Calculations on an O atom (bonded to 2 In, 1 Ga and 1 Zn; 3.00 Å from the defect) at interstitial H (charge +1; as a hydroxyl; nearest metals Zn at 2.6 Å, Ga at 2.7 Å, In at 2.7 Å, Zn at 2.7 Å and Zn at 2.8 Å) in amorphous InGaZnO4 (cooled at 270 K/ps) with HSE06 on r2SCAN geometries (remark: such values missed their lab check; a learned potential made the glass) yield a ¹⁷O QCC (C_Q) of -2.63 MHz.

Calculations on an O atom (bonded to 2 Ga and 1 Zn; 3.13 Å from the defect) at interstitial H (charge -1; as H on metal; nearest metals Ga at 1.5 Å, Ga at 2.0 Å, Ga at 3.2 Å, Zn at 3.3 Å and Ga at 3.6 Å) in amorphous Ga-Zn oxide (Ga:Zn = 5:1) with DFT-r2SCAN (remark: such values missed their lab check; a learned potential made the glass; usually not the lowest form at this charge; includes a lasting rearrangement of the glass) yield a ¹⁷O QCC (C_Q) of 4.71 MHz and an electric-field-gradient (EFG) asymmetry η of 0.63.

With DFT-r2SCAN, we obtain for an O atom (bonded to 1 In and 2 Ga; to 2 In and 2 Ga without the defect; 3.60 Å from the defect) at interstitial H (charge -1; as a hydroxyl; nearest metals Ga at 2.4 Å, In at 2.6 Å, In at 2.7 Å, Ga at 2.8 Å and Ga at 2.9 Å) in a-InGaO (In:Ga = 1:1) (remark: such values missed their lab check; a learned potential made the glass; the structure isn't a minimum in HSE06; metals trap two of the electrons, and in HSE06 such forms are almost never as stable as charge +1; includes a lasting rearrangement of the glass) a ¹⁷O QCC (C_Q) of 4.95 MHz and an electric-field-gradient (EFG) asymmetry η of 0.52.

Calculations on an O atom (bonded to 2 In and 2 Zn; 3.49 Å from the defect) at interstitial H (charge +1; as a hydroxyl; nearest metals Zn at 2.5 Å, In at 2.6 Å, Ga at 2.6 Å, In at 3.3 Å and Ga at 3.4 Å) in amorphous mixed oxide of indium, gallium and zinc in the atomic proportions 4:2:3 with LAK on r2SCAN geometries (remark: such values missed their lab check; a learned potential made the glass; includes a lasting rearrangement of the glass) yield a ¹⁷O QCC (C_Q) of 1.19 MHz.